Computed values

Task: estimate the r2SCAN meta-GGA result for hexagonal FeSc₆As₂ (space group P6̄2m, hexagonal).
Answer: electric field gradient (EFG) V_zz at iron nuclei 1.68 ×10²¹ V/m², η_Q(Fe) 0.00, electric field gradient (EFG) V_zz at arsenic nuclei 0.33 ×10²¹ V/m², η_Q(As) 0.00, size of the As NMR quadrupolar coupling C_Q 2.45 MHz and frequency of the uppermost As NQR line 1.23 MHz

Task: estimate the r2SCAN meta-GGA result for tetragonal Ga₄Co₅W (space group P4/mmm, tetragonal).
Answer: electric field gradient (EFG) V_zz at tungsten nuclei 14.0 ×10²¹ V/m² and η_Q(W) 0.00

Q: What does r2SCAN meta-GGA give for orthorhombic CoLuSi (space group Pnma, orthorhombic)?
A: The electric field gradient (EFG) V_zz at lutetium nuclei is -8.17 ×10²¹ V/m², the η_Q(Lu) is 0.87, the size of the Lu NMR quadrupolar coupling C_Q is 689 MHz, the frequency of the uppermost Lu NQR line is 136 MHz, the electric field gradient (EFG) V_zz at cobalt nuclei is 4.76 ×10²¹ V/m² and the η_Q(Co) is 0.94.

Q: What does r2SCAN meta-GGA give for Ti3CrIr2 (space group Cmmm)?
A: The electric field gradient (EFG) V_zz at chromium nuclei is -5.20 ×10²¹ V/m², the η_Q(Cr) is 0.05, the size of the Cr NMR quadrupolar coupling C_Q is 18.9 MHz and the frequency of the uppermost Cr NQR line is 9.44 MHz.

Task: estimate the r2SCAN meta-GGA result for tetragonal SnZn₂Ag₄ (space group I4/mmm, tetragonal).
Answer: electric field gradient (EFG) V_zz at tin nuclei 2.91 ×10²¹ V/m² and η_Q(Sn) 0.00

Task: estimate the r2SCAN meta-GGA result for Ruddlesden–Popper Zr₂Ba₃O₇.
Answer: electric field gradient (EFG) V_zz at zirconium nuclei -1.20 ×10²¹ V/m², η_Q(Zr) 0.00, size of the Zr NMR quadrupolar coupling C_Q 5.11 MHz and frequency of the uppermost Zr NQR line 1.53 MHz

Q: What does r2SCAN+rVV10 give for triclinic CuC₂O₂N₂H₁₀Cl₂ (space group P1̄, triclinic)?
A: The electric field gradient (EFG) V_zz at nitrogen nuclei is 10.7 ×10²¹ V/m², the η_Q(N) is 0.68, the size of the N NMR quadrupolar coupling C_Q is 5.27 MHz, the frequency of the uppermost N NQR line is 4.84 MHz, the electric field gradient (EFG) V_zz at copper nuclei is -11.0 ×10²¹ V/m² and the η_Q(Cu) is 0.18.

Q: What does r2SCAN meta-GGA give for cubic Ir₂Ta₄N (space group Fd3̄m, cubic)?
A: The electric field gradient (EFG) V_zz at nitrogen nuclei is 0.62 ×10²¹ V/m², the η_Q(N) is 0.00, the size of the N NMR quadrupolar coupling C_Q is 0.306 MHz and the frequency of the uppermost N NQR line is 0.230 MHz.